{"formula": "MnCo6P4", "sg": "P-6m2", "xc": "DFT-PBEsol", "density of states within about 0.4 eV of the Fermi energy [states/eV per atom]": 0.619, "spin polarization near the Fermi level [%]": -27.89, "Voigt–Reuss–Hill shear modulus [GPa]": 107.3, "Young's modulus (Voigt–Reuss–Hill average) [GPa]": 280.5, "elastic stiffness constant C11 [GPa]": 395.8, "elastic stiffness constant C12 [GPa]": 167.7}